First-principles data

Within HSE06, SrAlO3 (Pm-3m) (+3% shear strain between [110] and [001]) (remark: without LO-TO splitting) is found to have a maximum zone-center phonon frequency (no LO-TO splitting) of 633 1/cm.

Sc2GeS (R-3m) was studied in PET-OMat-S (machine-learned potential) (remark: without LO-TO splitting), where its maximum zone-center phonon frequency (no LO-TO splitting) equals 278 1/cm.

Within PET-OMat-S (machine-learned potential), Al₂Ga₄P₃As₃ (No. 115) (remark: without LO-TO splitting) is found to have a maximum zone-center phonon frequency (no LO-TO splitting) of 424 1/cm.

CdMn₃N (No. 221) (with the lattice vectors of Mn₃ZnN) was studied in r²SCAN (remark: without LO-TO splitting), where its maximum zone-center phonon frequency (no LO-TO splitting) equals 647 1/cm.

Within PBEsol, B₂NP (No. 115) ((001) biaxial strain, ε = +2.4%) (remark: without LO-TO splitting) is found to have a maximum zone-center phonon frequency (no LO-TO splitting) of 884 1/cm.

In₆As₅Sb (No. 156) was studied in PET-MAD-S 1.6 (machine-learned potential) (remark: without LO-TO splitting), where its maximum zone-center phonon frequency (no LO-TO splitting) equals 225 1/cm.

Within r²SCAN, palladium ditelluride (No. 164) (uniaxial ε_[11-20] = +2%, ε_⊥ = 0) (remark: without LO-TO splitting) is found to have a maximum zone-center phonon frequency (no LO-TO splitting) of 174 1/cm.

RbNaAuAs (Ama2) was studied in r²SCAN+D4 (remark: without LO-TO splitting), where its maximum zone-center phonon frequency (no LO-TO splitting) equals 217 1/cm.

Within CHGNet 0.3.0+D3(BJ) (machine-learned potential), WCdCa₂O₆ (No. 146) (remark: without LO-TO splitting) is found to have a maximum zone-center phonon frequency (no LO-TO splitting) of 769 1/cm.

Ba3SiO (Imma) (at 4.5 GPa) was studied in r²SCAN (remark: without LO-TO splitting), where its maximum zone-center phonon frequency (no LO-TO splitting) equals 354 1/cm.

Within HSE06, ordered Mg₀.₂₅Cd₀.₂₅Hg₀.₅Se (No. 121) (uniaxial ε_[100] = +1.6%, ε_⊥ = 0) (remark: without LO-TO splitting) is found to have a maximum zone-center phonon frequency (no LO-TO splitting) of 263 1/cm.

L12 Rh₃V (-2.4% [001] uniaxial strain) was studied in r²SCAN (remark: without LO-TO splitting), where its maximum zone-center phonon frequency (no LO-TO splitting) equals 243 1/cm.